formula; symmetry; functional; volume [Å³ per atom]
NiBe2O3; #115; r2SCAN; 7.8
VAuO3; #69; r2SCAN; 15.5
ZnIn22SnO32; R3m; r2SCAN+rVV10; 14.0
ZnBe3Te4; I-42m; r2SCAN; 24.0